Task: estimate the r2SCAN meta-GGA result for monoclinic HfLi8Te12Th3 in C2, no. 5.
Answer: formation energy -1.2 eV/atom

Task: estimate the DFT (PBEsol) result for orthorhombic Al5GeZr2 in Cmmm, no. 65.
Answer: formation energy -0.5 eV/atom

Task: estimate the r2SCAN meta-GGA result for tetragonal In4O3Sc6Sr2Y2 in I4/mmm, no. 139.
Answer: formation energy -1.5 eV/atom

Q: What does r²SCAN+U give for monoclinic MnO12Rb6W2 in C2/m, no. 12?
A: The formation energy is -2.1 eV/atom.

Task: estimate the r2SCAN meta-GGA result for chalcopyrite zinc germanium nitride.
Answer: formation energy -0.3 eV/atom

Task: estimate the r2SCAN meta-GGA result for trigonal F6Na2Nb in P-31m, no. 162.
Answer: formation energy -3.2 eV/atom

Task: estimate the r2SCAN meta-GGA result for tetragonal AgInMg2Te4 in P-42m, no. 111.
Answer: formation energy -0.7 eV/atom

Q: What does r²SCAN+rVV10 give for monoclinic Cs2O19S6 in C2/c, no. 15 (spin-restricted)?
A: The formation energy is -1.5 eV/atom.

Task: estimate the r2SCAN meta-GGA result for tetragonal AsOTbZn in P4/nmm, no. 129.
Answer: formation energy -2.1 eV/atom

Task: estimate the DFT (PBEsol) result for BaAgAl4Si2 in R-3m.
Answer: formation energy -0.2 eV/atom

Q: What does r²SCAN+rVV10 give for rhombohedral In4MgTe4 in R-3m, no. 166?
A: The formation energy is -0.5 eV/atom.

Q: What does HSEsol give for monoclinic AlGaLi2S5Zn in C2, no. 5?
A: The formation energy is -1.2 eV/atom.